Crystal  Case  Functional  Remark  ¹⁷O isotropic hyperfine coupling constant [MHz]  Principal ¹⁷O HFCC (smallest in magnitude) [MHz]  Principal ¹⁷O HFCC (middle in magnitude) [MHz]  Largest-magnitude principal value of the ¹⁷O hyperfine tensor [MHz]
amorphous 1:3:6 indium-gallium-zinc oxide  O atom (neighbours Ga at 1.83 Å (which has 4 O), Zn at 1.96 Å (5 O), In at 2.07 Å (6 O); 2.33 Å from the defect) at an O vacancy (charge +1; the missing O was bonded to 2 Ga and 1 Zn; nearest metals Ga at 1.5 Å, Ga at 1.6 Å, Zn at 3.0 Å, Zn at 3.1 Å and Zn at 3.5 Å)  LAK on r2SCAN geometries  not checked against measurements; a learned potential made the glass; this form is never the stable one in HSE06  -50.1  -39.5  -40.0  -70.7